Calculations on the band of the C-C stretch of CH3 bonded to C (mixed with the N-C stretch of CH2 bonded to C and N; the lower in wavenumber of 2 such; one mode per cell) at the reacting site after the step O-H* + Hf(NEtMe)4 → O-Hf(NEtMe)3* + HNEtMe on α-cristobalite SiO2(101) surface with 4.9 single silanol groups per nm² (computational cell 1.6 nm² in area) with rev-vdW-DF2 (remark: the product may have lower forms) yield a mean bond distance of the stretching bonds of 1.529 Å.